Crystal	Space group	Method	Result
Mo$_2$CH	R-3m	DFT-r2SCAN	bulk modulus 309 GPa
AlBCu$_2$S$_4$	I-42m	DFT-HSE06	energy of formation -0.7 eV per atom
AlBa$_2$ScSe$_3$Te$_2$	Cmc2$_1$	HSE06 under pressure (with r2SCAN+rVV10's cells and pressures)	least direct HSE06 gap's slope with the logarithm of the volume 1.32 eV
MnFeCo3	I4mm	DFT-r2SCAN	energy of formation -0.2 eV per atom
CsGd(SO4)2	R32	DFT-r2SCAN	net moment 0.6 μB per atom
B$_6$Co$_2$Y	Immm	DFT-r2SCAN	shear modulus 151 GPa; Young's modulus 375 GPa
O$_4$RbScTi	P2$_1$/m	r2SCAN+rVV10	bulk modulus 82 GPa
Bi$_3$BrLa$_5$	P6$_3$/mcm	DFT-r2SCAN	net moment 0.0 μB per atom
LiMnO$_{12}$Re$_3$	Pm	PBE+U	net moment 0.0 μB per atom
CaCu$_4$S$_4$Sr	P-3m1	r2SCAN+rVV10	static permittivity 12
Ba$_2$Mn$_2$NiSb$_4$	P4mm	DFT-r2SCAN	largest atomic moment 4.20 μB; magnetisation 0.00 T; size of the spin polarisation at Fermi level 0.0 %; lead of parallel spins over the best other order -243.1 meV per magnetic atom
Ba$_2$H$_5$Ir	P4/nmm	DFT-r2SCAN	energy of formation -0.7 eV per atom